Formula  System  Functional  Remark  Result
reaction Mo(PhMe)2* → Mo(PhMe)* + PhMe* on Mo(110) precovered with 9.1 O per nm²  surface cell area 1.75 nm²  rev-vdW-DF2  this method missed its lab check on clean surfaces' barriers; includes a transfer of charge that depends on the cell, and is probably overstated; the barrier may be too high, as the path starts above the reactants' lowest state; the path may rise further; only an estimate, as no saddle converged  Ea from the adsorbed reactant 1.60 eV
N2H4* → NH2NH* + H* on acac-precovered Ru(10-15) (1.8 acac/nm²)  1.69 nm² cell, acac: acetylacetonate  rev-vdW-DF2  this method missed its lab check on clean surfaces' barriers  Ea from the adsorbed reactant 0.86 eV; reverse activation barrier from the separately adsorbed products 1.01 eV
reaction Al(N(CH3)2)2(acac)* → Al(N(CH3)2)2* + acac* on Al/Cu-terminated θ-CuAl2(101)  acac: acetylacetonate  rev-vdW-DF2  this method missed its lab check; the surface itself rearranges  Ea from the adsorbed reactant 0.80 eV; energy of the activated complex relative to the reactant in the gas phase -1.35 eV
reaction Al(CH3CH(CH2)CH3)Cl* → Al(CH3CH(CH2)CH3)* + Cl* on Al/Cu-terminated η2-CuAl(001) (axes b < c < a)  -  optB88-vdW//rev-vdW-DF2  the same calculation in rev-vdW-DF2 missed its lab check  Ea from the adsorbed reactant 0.44 eV
reaction AlH(Cp)* → AlH* + (Cp)* on Al-terminated Ni2Al3(10-11)  -  rev-vdW-DF2  this method missed its lab check  Ea from the adsorbed reactant 0.34 eV
reaction Rh(EtCp)(CO)2* → Rh(cyclo[C(CHCH3)CHCHCHCH])(CO)2* + H* on Rh(111) precovered with 10.2 H per nm²  surface cell area 1.57 nm²  RPBE//rev-vdW-DF2  -  Ea from the adsorbed reactant 1.01 eV; energy of the activated complex relative to the reactant in the gas phase -0.08 eV; transition-state destabilization relative to the clean surface, both energies referenced to the gas (positive = less stable) 0.44 eV
reaction Mo((CH3)3CN)2(N(CH3)2)2* → Mo(CH3C(CH2)(CH3)N)((CH3)3CN)(N(CH3)2)2* + H* on Si-terminated tetragonal MoSi2(112) precovered with 4.8 Cl per nm²  surface cell area 1.65 nm²  r²SCAN+rVV10//rev-vdW-DF2  the same calculation in rev-vdW-DF2 missed its lab check on clean surfaces' barriers; the surface itself rearranges; the layer rearranges into a higher form than its reference, and a lower one may exist  Ea from the adsorbed reactant 2.42 eV; energy of the activated complex relative to the reactant in the gas phase 0.13 eV
dissociation of adsorbed Ru(C2H5)Cl(CO)3 into adsorbed Ru(C2H4)Cl(CO)3 and H on the Al/Ru-terminated RuAl(110) surface  -  RPBE//rev-vdW-DF2  a ligand is bound by another atom than usual  Ea from the adsorbed reactant 1.71 eV
reaction AlH(CH3)2* → AlH(CH3)* + CH3* on the Al/Ni termination of NiAl(110) precovered by iPr-amd at 1.2 per nm²  1.64 nm² cell, iPr-amd: N,N'-diisopropylacetamidinate  r²SCAN+rVV10//rev-vdW-DF2  the same calculation in rev-vdW-DF2 missed its lab check on clean surfaces' barriers  Ea from the adsorbed reactant 0.38 eV; reverse activation barrier from the separately adsorbed products 0.30 eV; energy of the activated complex relative to the reactant in the gas phase -1.60 eV
reaction Pt(CH3)3(Cp)* → Pt(cyclo[CCHCHCHCH])(CH3)3* + H* on Si-terminated PtSi(011) (axes b < a < c) precovered with 17.7 Pt per nm²  surface cell area 1.58 nm²  rev-vdW-DF2  this method missed its lab check on clean surfaces' barriers; an adsorbed state may be short-lived; the surface itself rearranges  Ea from the adsorbed reactant 0.96 eV
surface reaction cyclo[C(CH3)N(CH3)SiH2N(CH3)]* -> cyclo[C(CH3)N(CH3)SiHN(CH3)]* + H* on mixed Ni–Si-terminated NiSi(010) (cell setting with b < a < c)  -  optB88-vdW//rev-vdW-DF2  the same calculation in rev-vdW-DF2 missed its lab check  Ea from the adsorbed reactant 0.30 eV
bond scission in Ta(CH3O)2(NH2)* to give Ta(CH3O)2* and NH2* on the N-terminated ε-TaN(10-11) slab  -  r²SCAN+rVV10//rev-vdW-DF2  the same calculation in rev-vdW-DF2 missed its lab check  Ea from the adsorbed reactant 0.71 eV
reaction AlH3(N(CH3)3)* → AlH3* + N(CH3)3* on Al/Sc-terminated Al3Sc(111) precovered with 2.5 Me-amd per nm²  2.03 nm² cell, Me-amd: N,N'-dimethylacetamidinate  optB88-vdW//rev-vdW-DF2  the same calculation in rev-vdW-DF2 missed its lab check on clean surfaces' barriers; the layer rearranges into a higher form than its reference, and a lower one may exist; it may split as it lands; only an estimate, as no saddle converged  Ea from the adsorbed reactant 0.55 eV
the reaction CH3C(CH3)NCCHN* → CH3C(CH2)NCCHN* + H* on Co/Si-terminated CoSi2(110)  -  r²SCAN+rVV10//rev-vdW-DF2  the same calculation in rev-vdW-DF2 missed its lab check  Ea from the adsorbed reactant 1.03 eV
reaction Hf(CpH)(NH2)Cl2* → Hf(CpH)(NH2)Cl* + Cl* on Hf/N-terminated HfN(100)  -  optB88-vdW//rev-vdW-DF2  the same calculation in rev-vdW-DF2 missed its lab check  Ea from the adsorbed reactant 0.28 eV
elementary step Zn(C2H5)Cl* + * → ZnCl* + C2H5* on Ir(111)  -  RPBE//rev-vdW-DF2  a bond is so stretched that an adsorbate may be little more than its pieces  Ea from the adsorbed reactant 0.68 eV